Compound  Symmetry  Case  Method  Remark  Result  measured
TaN(100) [Fm3̄m]/Pd₃Sn(100) [Pm3̄m] interface  -  -  r²SCAN+rVV10  -  work of interfacial separation 2.92 J/m^2; shortest interfacial contact distance 2.32 angstrom; work function of TaN minus that of Pd₃Sn -1.86 eV  -
ScAl₃(111) [Pm3̄m] on a Ba₃P₂O₈(0001) [R3̄m] substrate  -  -  r²SCAN+rVV10 with HSE06 band edges  this method failed a lab check: a barrier's change between two metals on one substrate  electron injection barrier 2.80 eV; hole injection barrier 4.26 eV  -
Sn(100) on CaMoO4(112) (scheelite structure)  -  -  r²SCAN+rVV10  this method failed a lab check: a work of adhesion's change between two substrates  work of separation (WoS) 0.38 J/m^2; Wad (capped at 2γ_metal) 0.38 J/m^2; contact angle 111 deg  -
Si0.6875Ge0.3125/Si on Si(001)  -  -  HSE06 + SOC  -  conduction-band edge of Si above that of Si₀.₆₈₇₅Ge₀.₃₁₂₅ -0.099 eV; valence-band edge of Si₀.₆₈₇₅Ge₀.₃₁₂₅ above that of Si 0.326 eV; calculated Eg(Si₀.₆₈₇₅Ge₀.₃₁₂₅) 0.896 eV; calculated Eg(Si) 1.123 eV  -
lead(II) telluride (PbTe)  Fm3̄m, #225  -  HSE06  -  calculated spin-orbit-corrected bandgap Eg 0.38 eV  band gap = 0.29 eV (NaCl type, at L)
interface between Al(001) and AlF₃(011̄2) (rhombohedral trifluoride type)  -  -  r²SCAN+rVV10  this method failed a lab check: a work of adhesion's change between two substrates  work of separation (WoS) 0.38 J/m^2; Wad (capped at 2γ_metal) 0.38 J/m^2; contact angle 133 deg  -
Ibam Ba2ZnSb2(010) on Pnma SrGd2O4(001)  -  -  r²SCAN+rVV10 with HSE06 band edges  4f levels left out  valence-band edge of Ba₂ZnSb₂ above that of SrGd₂O₄ 3.50 eV; conduction-band edge of Ba₂ZnSb₂ above that of SrGd₂O₄ -0.97 eV  -
P31c Si3N4(10-10) on R-3m NaTmS2(10-14)  -  -  r²SCAN+rVV10 with HSE06 band edges  4f levels left out  valence-band edge of Si₃N₄ above that of NaTmS₂ -0.68 eV; conduction-band edge of Si₃N₄ above that of NaTmS₂ 2.30 eV  -
hydrogen on an interstitial interface site of a TiSi(001) film on Si(111)  -  1.95×10¹⁴ atoms/cm²  HSE06  an idealized interface; the same calculation in r2SCAN failed its lab check  electron Schottky barrier height 0.32 eV; p-type Schottky barrier height 0.83 eV  -
AlAs0.5625P0.4375/GaP on GaP(001)  -  -  HSE06 + SOC  -  conduction-band edge of GaP above that of AlAs₀.₅₆₂₅P₀.₄₃₇₅ 0.564 eV; valence-band edge of AlAs₀.₅₆₂₅P₀.₄₃₇₅ above that of GaP -0.151 eV; calculated Eg(AlAs₀.₅₆₂₅P₀.₄₃₇₅) 1.806 eV; calculated Eg(GaP) 2.218 eV  -
Pmc21 ScAlN2(010) on Pm-3m RuAl(110)  -  -  r²SCAN+rVV10  an idealized interface; this method failed its lab check  relaxed-ion inverse interface capacitance -0.5 m²/F; static EOT adder with relaxed ions -0.2 angstrom  -
F-43m InAs(110) on I-42d CuAlTe2(110), fit 3  -  -  HSE06  this method missed its lab check  valence-band edge of InAs above that of CuAlTe₂ -0.01 eV; conduction-band edge of InAs above that of CuAlTe₂ -1.83 eV  -
R-3c Ni3C(01-12) on I-42d CuPN2(100)  -  -  r²SCAN+rVV10 with HSE06 band edges  this method failed a lab check: a barrier's change between two metals on one substrate  electron injection barrier 2.13 eV; hole injection barrier 1.16 eV  -
ErSi contact on Si(110), with Se segregation  -  -  r²SCAN with HSE06 band edges  this method failed its lab check; 4f levels left out  electron injection barrier 0.50 eV; hole injection barrier 0.61 eV  -
interface between W(110) and La₂O₃(0001) (A-type sesquioxide type)  -  -  r²SCAN+rVV10 with HSE06 band edges  -  electron injection barrier 1.20 eV  -
ZnO/CdZnO (Cd fraction 0.25) heterojunction (substrate: Cd₀.₁₂₅Zn₀.₈₇₅O(101̄0))  -  -  HSE06 + SOC  this method failed a lab check: barrier for holes  valence-band edge of ZnO above that of Cd₀.₂₅Zn₀.₇₅O -0.006 eV  -
PtGe(001) [Pnma]/Mg₂Sn(110) [Fm3̄m] interface  -  -  r²SCAN+rVV10  this method failed a lab check: work of separation  work of interfacial separation 1.58 J/m^2  -
CuAu₃(110) [Pm3̄m]/AlInN₂(100) [Pmc2₁] [wurtzite (11-20)] interface  -  -  r²SCAN+rVV10  -  shortest interfacial contact distance 1.91 angstrom; dipole potential step across the interface 0.43 eV  -
P42/nmc ZrO2(100) on Ibam Na3AgO2(001)  -  -  r²SCAN+rVV10 with HSE06 band edges  -  valence-band edge of ZrO₂ above that of Na₃AgO₂ -1.97 eV; conduction-band edge of ZrO₂ above that of Na₃AgO₂ 1.42 eV  -
Pt contact on ZnS(110)  -  -  r²SCAN  -  γ_int 1.00 J/m^2  -
PtSi(101) [Pnma]/LaGaO₃(001) [Pnma] interface  -  -  r²SCAN+rVV10  this method failed a lab check: work of separation  work of interfacial separation 1.37 J/m^2  -
AlGaN₂(010) [Pmc2₁]/TiN(100) [Fm3̄m] interface  -  -  r²SCAN+rVV10  this method missed its lab check  out-of-plane static dielectric constant of the film 8.78  -
Ti(101̄1) [P6₃/mmc]/ZnSnAs₂(110) [I4̄2d] interface  -  -  r²SCAN+rVV10  this method failed a lab check: work of separation  work of interfacial separation 2.92 J/m^2  -
BeO(101̄0) [P6₃mc]/FeGa₃(111) [P4₂/mnm] interface  -  -  r²SCAN+rVV10  -  work of interfacial separation 0.66 J/m^2; shortest interfacial contact distance 2.02 angstrom; dipole potential step across the interface -0.29 eV  -
C2/c Y2GeO5(20-1) on Cmce P(010)  -  -  r²SCAN+rVV10 with HSE06 band edges  -  valence-band edge of Y₂GeO₅ above that of P -4.18 eV; conduction-band edge of Y₂GeO₅ above that of P 1.29 eV  -
WSe₂(0001) [P6₃/mmc]/FeGa₃(111) [P4₂/mnm] interface  -  -  r²SCAN+rVV10  -  work of interfacial separation 0.57 J/m^2; shortest interfacial contact distance 2.55 angstrom; dipole potential step across the interface -0.01 eV  -
ScNi₂(111) [Fd3̄m]/LaCuOSe(101) [P4/nmm] interface  -  -  r²SCAN+rVV10  this method failed a lab check: work of separation  work of interfacial separation 2.34 J/m^2  -
TiAlN₂(001) [P4/mmm] [rock salt (100)]/SrTiN₂(001) [P4/nmm] interface  -  -  r²SCAN+rVV10  this method failed a lab check: work of separation  work of interfacial separation 0.95 J/m^2  -
GdAlO₃(100) [Pnma]/K₂SO₄(010) [Pnma] interface  -  -  r²SCAN+rVV10  -  work of interfacial separation 0.85 J/m^2; shortest interfacial contact distance 1.99 angstrom; dipole potential step across the interface 1.33 eV  -
type-B NiSi₂ contact on Si(111), NiSi₂(111)∥Si(111), with S dopant atoms on interfacial Si sites  -  1.95×10¹⁴ atoms/cm²  r²SCAN  a lone dopant may differ; an idealized interface; this method failed its lab check  total energy with the impurity replacing Si in the interior of Si minus that with it at the main interface site 0.71 eV; E(Si site, 6th atomic layer of Si) − E(main interface site) 0.75 eV; E(Si site, 3rd atomic layer of Si) − E(main interface site) 0.77 eV; E(Si site, 2nd atomic layer of Si) − E(main interface site) 0.64 eV; energy change on moving the impurity from the main interface site to a substitutional site in the first silicon atomic layer 0.49 eV; energy difference ΔE for Si-site substitution in the first NiSi₂ atomic layer, measured from the main interface site 0.00 eV  -
AlF₃(011̄2) [R3̄c] on Sr₄As₂O(001) [I4/mmm]  -  -  r²SCAN+rVV10 with HSE06 band edges  -  valence-band edge of AlF₃ above that of Sr₄As₂O -9.20 eV; conduction-band edge of AlF₃ above that of Sr₄As₂O -0.20 eV  -
Ta₂Te₃(201̄) [C2/m]/ZnSe(110) [F4̄3m] interface  -  -  r²SCAN+rVV10  this method failed a lab check: work of separation  work of interfacial separation 0.23 J/m^2  -